DFT results

wet-chemical oxidation of the Ge-Ge bond in a Ge(GeH$_{3}$)$_{2}$F-GeH$_{3}$ cluster representing germanium by aqueous HO$_{2}$⁻, extra explicit H2O: 3, etchant: 1 mol/L, reaction type: multistep oxidation by LC-ωPBE-D3(BJ)/SMD//B3LYP-D4 (remark: this method missed its lab check; no saddle was found, so a constrained structure stands in for it; in ωB97M-V/SMD it lies below a neighboring minimum, so is no barrier from that side) => Gibbs energy of activation Δ‡G for TS1 measured from the isolated reactants (formation of the Ge-O bond, 25 °C) 16.3 kJ mol⁻¹
Si-Si bond cleavage in SiHF$_{2}$-SiH$_{3}$ (a cluster model of silicon) by OH⁻ in aqueous solution, 1 M etchant, 3 more waters treated explicitly, associative channel by ωB97M-V/SMD//B3LYP-D4 (remark: this method missed its lab check; no saddle was found, so a constrained structure stands in for it) => G(TS1) − G(separated reactants) for Si–O bond formation with H transfer at 25 °C 33.5 kJ mol⁻¹